Within SevenNet-0 (machine-learned potential), Ag2AlBO4 in I-4 is found to have a C44 of 46.71 GPa, a νH of 0.379, a longitudinal wave speed cL in a polycrystal of 5.699 km s⁻¹, a transverse sound velocity vt of the polycrystalline aggregate of 2.517 km s⁻¹ and a θD^el of 377.2 K.

Within PET-OMat-S (machine-learned potential), TiPtAg in I4mm is found to have a C44 of 72.14 GPa and a νH of 0.328.

LuRhF6 in R-3 was studied in SevenNet-0 (machine-learned potential), where its C44 equals 33.32 GPa, its νH equals 0.159, its longitudinal wave speed cL in a polycrystal equals 3.131 km s⁻¹, its transverse sound velocity vt of the polycrystalline aggregate equals 1.993 km s⁻¹ and its θD^el equals 263.5 K.

BaSr2ZnSi2O8 in P-3m1 was studied in MACE-MPA-0 (machine-learned potential), where its C44 equals 40.54 GPa, its νH equals 0.304, its longitudinal wave speed cL in a polycrystal equals 5.809 km s⁻¹, its transverse sound velocity vt of the polycrystalline aggregate equals 3.083 km s⁻¹ and its θD^el equals 428.8 K.

Within DFT (PBEsol), NaBeSb in P-6m2 is found to have a C44 of 5.21 GPa and a νH of 0.274.

Within MACE-MPA-0 (machine-learned potential), ordered GaTe0.5Se0.5 in P4mm is found to have a C44 of 12.44 GPa, a νH of 0.291, a longitudinal wave speed cL in a polycrystal of 3.321 km s⁻¹, a transverse sound velocity vt of the polycrystalline aggregate of 1.802 km s⁻¹ and a θD^el of 205.2 K.

RbLiTe in P-6m2 was studied in PET-OMat-S+D3(BJ) (machine-learned potential), where its C44 equals 10.61 GPa, its νH equals 0.229, its longitudinal wave speed cL in a polycrystal equals 3.125 km s⁻¹, its transverse sound velocity vt of the polycrystalline aggregate equals 1.854 km s⁻¹ and its θD^el equals 190.9 K.

LaHfPt2Ge2 in P-3m1 was studied in SevenNet-l3i5 (machine-learned potential), where its C44 equals 26.74 GPa, its νH equals 0.387, its longitudinal wave speed cL in a polycrystal equals 3.646 km s⁻¹, its transverse sound velocity vt of the polycrystalline aggregate equals 1.565 km s⁻¹ and its θD^el equals 192.9 K.

Within PET-OMat-S (machine-learned potential), La2Zn3NiAl2 in P3m1 is found to have a C44 of 36.74 GPa, a νH of 0.292, a longitudinal wave speed cL in a polycrystal of 4.301 km s⁻¹, a transverse sound velocity vt of the polycrystalline aggregate of 2.333 km s⁻¹ and a θD^el of 282.0 K.

NaIrS2 in P-3m1 was studied in PET-OMAD-S (machine-learned potential), where its C44 equals 24.78 GPa, its νH equals 0.278, its longitudinal wave speed cL in a polycrystal equals 4.388 km s⁻¹, its transverse sound velocity vt of the polycrystalline aggregate equals 2.432 km s⁻¹ and its θD^el equals 309.0 K.

SrAg2Sn3 in P6/mmm was studied in MACE-MPA-0 (machine-learned potential), where its C44 equals 6.16 GPa, its νH equals 0.383, its longitudinal wave speed cL in a polycrystal equals 2.877 km s⁻¹, its transverse sound velocity vt of the polycrystalline aggregate equals 1.252 km s⁻¹ and its θD^el equals 140.2 K.

Within PET-OMat-S (machine-learned potential), Ga5AlPSb5 in P3m1 is found to have a C44 of 24.25 GPa, a νH of 0.251, an empirical Vickers hardness estimate of 4.268 GPa, a longitudinal wave speed cL in a polycrystal of 4.156 km s⁻¹, a transverse sound velocity vt of the polycrystalline aggregate of 2.396 km s⁻¹ and a θD^el of 259.2 K.

Within MACE-MPA-0 (machine-learned potential), Ca3NiAl3Si2 in P-62m is found to have a C44 of 64.83 GPa, a νH of 0.204, a longitudinal wave speed cL in a polycrystal of 6.785 km s⁻¹, a transverse sound velocity vt of the polycrystalline aggregate of 4.138 km s⁻¹ and a θD^el of 506.1 K.

MgZrAuPd in F-43m was studied in DFT (PBEsol), where its C44 equals 44.79 GPa, its νH equals 0.382, its longitudinal wave speed cL in a polycrystal equals 4.262 km s⁻¹, its transverse sound velocity vt of the polycrystalline aggregate equals 1.865 km s⁻¹ and its θD^el equals 240.8 K.

In3PAs2 in I-4m2 was studied in DFT-LDA, where its C44 equals 39.14 GPa, its νH equals 0.297, its empirical Vickers hardness estimate equals 4.454 GPa, its longitudinal wave speed cL in a polycrystal equals 4.334 km s⁻¹, its transverse sound velocity vt of the polycrystalline aggregate equals 2.328 km s⁻¹ and its θD^el equals 258.9 K.

Within rVV10, Hf4Si3GeS4 in I-42m is found to have a C44 of 85.51 GPa, a νH of 0.223, a longitudinal wave speed cL in a polycrystal of 5.496 km s⁻¹, a transverse sound velocity vt of the polycrystalline aggregate of 3.282 km s⁻¹ and a θD^el of 418.0 K.

Within MACE-MPA-0 (machine-learned potential), RbAlO2 in I-42d is found to have a C44 of 26.90 GPa, a νH of 0.311, a longitudinal wave speed cL in a polycrystal of 5.428 km s⁻¹, a transverse sound velocity vt of the polycrystalline aggregate of 2.844 km s⁻¹ and a θD^el of 374.9 K.

Within PET-OMat-S (machine-learned potential), TiCoAl5 in P4/mmm is found to have a C44 of 68.56 GPa, a νH of 0.231, a longitudinal wave speed cL in a polycrystal of 7.326 km s⁻¹, a transverse sound velocity vt of the polycrystalline aggregate of 4.335 km s⁻¹ and a θD^el of 574.9 K.

Within DFT (PBEsol), Ag2AuTlTiTe4 in P-42m is found to have a C44 of -0.35 GPa.

YSc2InN in P4/mmm was studied in PET-MAD-S 1.6 (machine-learned potential), where its C44 equals 64.46 GPa, its νH equals 0.193, its longitudinal wave speed cL in a polycrystal equals 5.760 km s⁻¹, its transverse sound velocity vt of the polycrystalline aggregate equals 3.552 km s⁻¹ and its θD^el equals 434.2 K.

Within PET-OMAD-S (machine-learned potential), Ca2CdAl7 in P4mm is found to have a C44 of 21.72 GPa, a νH of 0.315, a longitudinal wave speed cL in a polycrystal of 5.365 km s⁻¹, a transverse sound velocity vt of the polycrystalline aggregate of 2.786 km s⁻¹ and a θD^el of 336.6 K.

Within SevenNet-0 (machine-learned potential), ordered Rb0.5Li0.5O in P63/mmc is found to have a C44 of 19.17 GPa, a νH of 0.309, a longitudinal wave speed cL in a polycrystal of 5.013 km s⁻¹, a transverse sound velocity vt of the polycrystalline aggregate of 2.637 km s⁻¹ and a θD^el of 363.1 K.

Within MACE-MPA-0 (machine-learned potential), MgScSi2 in P4/mmm is found to have a C44 of 50.74 GPa, a νH of 0.254, a longitudinal wave speed cL in a polycrystal of 6.662 km s⁻¹, a transverse sound velocity vt of the polycrystalline aggregate of 3.824 km s⁻¹ and a θD^el of 492.3 K.

Ti3Mo3AgAl in R3 was studied in PET-MAD-S 1.6 (machine-learned potential), where its C44 equals 75.09 GPa, its νH equals 0.302, its longitudinal wave speed cL in a polycrystal equals 5.792 km s⁻¹, its transverse sound velocity vt of the polycrystalline aggregate equals 3.082 km s⁻¹ and its θD^el equals 409.1 K.

Within PET-OMAD-S (machine-learned potential), Ga2Al2B3P7 in I-4m2 is found to have a C44 of 77.53 GPa, a νH of 0.256, an empirical Vickers hardness estimate of 9.623 GPa, a longitudinal wave speed cL in a polycrystal of 7.727 km s⁻¹, a transverse sound velocity vt of the polycrystalline aggregate of 4.428 km s⁻¹ and a θD^el of 579.4 K.

Within PET-OMat-S (machine-learned potential), AgCuZnPbSe4 in I-4 is found to have a C44 of 21.29 GPa, a νH of 0.363, a longitudinal wave speed cL in a polycrystal of 3.356 km s⁻¹, a transverse sound velocity vt of the polycrystalline aggregate of 1.555 km s⁻¹ and a θD^el of 175.5 K.

Within MACE-MPA-0 (machine-learned potential), Zr4B2TeSe in P-6m2 is found to have a C44 of 107.8 GPa, a νH of 0.231, a longitudinal wave speed cL in a polycrystal of 6.306 km s⁻¹, a transverse sound velocity vt of the polycrystalline aggregate of 3.730 km s⁻¹ and a θD^el of 466.2 K.

WPt5 in P-62m was studied in EAM (force field), where its C44 equals 25.48 GPa, its νH equals 0.412, its longitudinal wave speed cL in a polycrystal equals 3.735 km s⁻¹, its transverse sound velocity vt of the polycrystalline aggregate equals 1.441 km s⁻¹ and its θD^el equals 194.4 K.

W3Si4 in I4/mmm was studied in PET-OMat-S (machine-learned potential), where its C44 equals 189.7 GPa, its νH equals 0.218, its longitudinal wave speed cL in a polycrystal equals 6.163 km s⁻¹, its transverse sound velocity vt of the polycrystalline aggregate equals 3.700 km s⁻¹ and its θD^el equals 505.5 K.

Within MACE-MPA-0 (machine-learned potential), InAl4Sb5 in I-4 is found to have a C44 of 30.56 GPa, a νH of 0.299, an empirical Vickers hardness estimate of 3.456 GPa, a longitudinal wave speed cL in a polycrystal of 4.234 km s⁻¹, a transverse sound velocity vt of the polycrystalline aggregate of 2.266 km s⁻¹ and a θD^el of 239.9 K.

Within DFT (PBEsol), Cs2HgPbCl6 in Fm-3m is found to have a C44 of 6.47 GPa, a νH of 0.362, a longitudinal wave speed cL in a polycrystal of 3.020 km s⁻¹, a transverse sound velocity vt of the polycrystalline aggregate of 1.405 km s⁻¹ and a θD^el of 148.2 K.

Within SevenNet-l3i5 (machine-learned potential), Sc2SbBi in P63/mmc is found to have a C44 of 38.48 GPa, a νH of 0.337, a longitudinal wave speed cL in a polycrystal of 3.524 km s⁻¹, a transverse sound velocity vt of the polycrystalline aggregate of 1.746 km s⁻¹ and a θD^el of 195.6 K.